DFT results

Within PBE0@PBE, tetragonal BaO2 in I4/mmm (-1.2% biaxial strain in the (001) plane) is found to have a theoretical lowest direct band-gap energy E_dir of 4.721 eV.
In the lab, unstrained AsB (F-43m) shows a smallest direct gap of 4.12 eV (298 K, ellipsometry). cubic AsB in F-43m (-1.2% (110) biaxial strain) was studied in GGA-PBEsol, where its theoretical lowest direct band-gap energy E_dir equals 3.134 eV.